Simulation summary

Formula  Symmetry  System  Method  Remark  Total spin magnetic moment of the cell [μ_B]  Largest atomic spin magnetic moment [μ_B]
2H-ZnS  -  point defect Br<sub>S</sub>, 25% Br-doped, under -0.5% (0001) epitaxial strain  PBEsol+U  doubtful  0.102  0.019
LaYNb<sub>2</sub>O<sub>8</sub>  C2  point defect Ti<sub>Nb</sub> (site 2 of 2), 1 out of 4  HSE06+D3(BJ)-ATM  doubtful  1  0.330